compound & case & method & remark & initial-state O 1s binding-energy shift (relative to its element's mean in the defect-free film) [eV] & initial-state O 1s binding-energy shift (relative to the same atom without the defect) [eV] \\
\hline
InGaZnO$_{4}$ (amorphous, low density, 5.24 g/cm³) & O atom (bonded to 2 In and 1 Ga; 3.35 Å from the defect) at an O vacancy with one H 3.1 Å away (charge -1; as H on metal; the missing O was bonded to 1 In, 2 Ga and 1 Zn; the metals nearest to the vacant site are Zn at 1.6 Å, In at 2.0 Å, Ga at 2.3 Å, In at 3.2 Å and Ga at 3.4 Å) & r²SCAN & not checked against measurements; a learned potential made the glass; it may ionize in a larger cell; metals trap two of the electrons, and in HSE06 such forms are almost never as stable as charge +1; without the cell's charged background, about 0.2 eV higher per unit of positive charge; with the core hole its sign may differ & 0.16 & -0.14 \\